crystal, space group, functional, E_form [eV/atom]
hexagonal HfZrN₂, P-6m2, LDA, -2.40